{"formula": "BaAl4O7", "sg": "C2/c", "case": "ε_[001] = +2.4%, uniaxial", "xc": "MACE-MPA-0 (machine-learned potential)", "energy relative to the unstrained cell [meV/atom]": 3.895, "uniaxial stress, positive in tension [GPa]": 3.650}